First-principles data

La9Ru4In5 (I4/mmm) by DFT-r2SCAN (remark: has imaginary modes; without LO-TO splitting) -> highest phonon wavenumber at q = 0 (without LO–TO splitting) 180 cm-1